Simulation summary

## TiCr2Ge6 in C222
SevenNet-l3i5 (machine-learned potential) results
lowest optical phonon at the zone centre (negative if imaginary): 88.47 cm⁻¹

## cobalt selenide CoSe, two-dimensional crystal
DFT (LDA) results
density of states within about 0.2 eV of the Fermi level: 1.100 states/eV per atom
spin polarisation near the Fermi level: 29.33 %
largest spin moment on one atom: 0.293 μB

## TiZrHfPb3O9 in P3m1, No. 156, ε_biax = +2% in the (0001) plane
PBE0 results
theoretical band gap: 4.71 eV

## CoNiCuAl3 in Pm
DFT-PBEsol results
lattice constant a: 6.486 Å
lattice constant b: 2.867 Å
lattice constant c: 8.166 Å
density: 6.069 g/cm³
mean distance to the nearest neighbour: 2.469 Å
β of the conventional cell: 109.2 °

## ordered Zr0.25Hf0.75O2 in Cm, No. 8
SevenNet-l3i5 (machine-learned potential) results
bulk modulus: 164 GPa

## BaPbHf2O6 in Amm2
DFT-PBE results
theoretical band gap: 3.60 eV

## CrTa4Ge2Si in I4/mcm, No. 140
DFT-PBE results
energy of formation: -0.39 eV per atom

## ordered Sn0.5Ge0.5Se0.5Te0.5 in Pmn2_1, No. 31, uniaxial [100] strain of +0.75%
rev-vdW-DF2 results
theoretical smallest direct gap: 0.465 eV

## Ni-Ag compound NiAg2 in I4/mmm, No. 139
DFT (LDA) results
energy of formation: 0.18 eV per atom

## barium bismuth tantalum oxide Ba2BiTaO6 in I4/m, No. 87, uniaxial [001] strain of +1.2%
DFT-r2SCAN results
volume: 15.8 Å³ per atom

## HgSSe4 in Pmn21
rev-vdW-DF2 results
density: 4.722 g/cm³
mean distance to the nearest neighbour: 2.391 Å
lattice constant a: 7.709 Å
lattice constant b: 7.085 Å
lattice constant c: 7.063 Å
mean distance from the Hg site to its 5 nearest neighbours: 2.884 Å

## Sn-Al compound SnAl7 in P4/mmm, No. 123
DFT-r2SCAN results
energy of formation: 0.12 eV per atom